Ru3Al2Si4 [Cmcm] / DFT-r2SCAN / formation energy -0.59 eV/atom
Ba3Mn2O8 [R-3m] / DFT-HSE06 / formation energy -2.21 eV/atom
RbYMnWO6 [P21] / DFT-r2SCAN / formation energy -2.67 eV/atom
PdCu3Au4 [P4/mmm] / DFT-r2SCAN / formation energy -0.08 eV/atom
CoSb2O3Br2 [P-1] / r2SCAN+U+rVV10 / formation energy -1.23 eV/atom
CePtBi [F-43m] / DFT-r2SCAN / formation energy -1.12 eV/atom
cubic Laves phase LuCo2 [Fd-3m] / DFT-r2SCAN / formation energy -0.20 eV/atom
SrAu2Cd5 [Immm] / DFT-r2SCAN / formation energy -0.37 eV/atom
Sb3AsS6 [Pmc21] / r2SCAN+rVV10 / formation energy -0.26 eV/atom
SrV2H6 [P6/mmm] / DFT-r2SCAN / formation energy -0.41 eV/atom
LaGaSe2 [Pm] / r2SCAN+rVV10 / formation energy -1.61 eV/atom
Tl2Sn2S5 [C2/c] / r2SCAN+rVV10 / formation energy -0.51 eV/atom
Hf2Mn3Ge [P63/mmc] / DFT-r2SCAN / formation energy -0.36 eV/atom
Co3GeSe5 [P2/m] / DFT-r2SCAN / formation energy -0.31 eV/atom
Cr [Pm-3n] / DFT-r2SCAN / formation energy 0.35 eV/atom
LaNiSb [F-43m] / DFT-r2SCAN / formation energy -0.94 eV/atom
NaCa2 [P4/nmm] / DFT-r2SCAN / formation energy 0.03 eV/atom
Fe7Ga3 [C2/m] / DFT-r2SCAN / formation energy -0.11 eV/atom
Cr3Si-type Nb3Pt / DFT-r2SCAN / formation energy -0.46 eV/atom
Cr3Si-type Mo3Os / DFT-r2SCAN / formation energy 0.01 eV/atom
MnPd2 [Pnma] / DFT-r2SCAN / formation energy -0.46 eV/atom
MgPt2Si2 [P4/nmm] / DFT-r2SCAN / formation energy -0.66 eV/atom
zincblende BP [F-43m] / DFT-HSE06 / formation energy -0.49 eV/atom; vs lab value: formation enthalpy -115.5 kJ/mol (cubic, 298 K)
InGeAs [Imm2] / r2SCAN+rVV10 / formation energy -0.17 eV/atom
Ti2MoIr [Fm-3m] / DFT-r2SCAN / formation energy -0.68 eV/atom
ZrCrSi [Pnma] / DFT-r2SCAN / formation energy -0.63 eV/atom
BaInPb [P63/mmc] / DFT-r2SCAN / formation energy -0.67 eV/atom
LaNiAl6 [P4/mmm] / DFT-r2SCAN / formation energy -0.46 eV/atom
Hf2Mn3Ir [R-3m] / DFT-r2SCAN / formation energy -0.49 eV/atom
LuFe4B [P6/mmm] / DFT-r2SCAN / formation energy -0.19 eV/atom
La2Ni4AlSi3 [P-4m2] / DFT-r2SCAN / formation energy -0.74 eV/atom
K6Na2MnW6O24·12H2O [R-3m] / r2SCAN+U+rVV10 / formation energy -1.71 eV/atom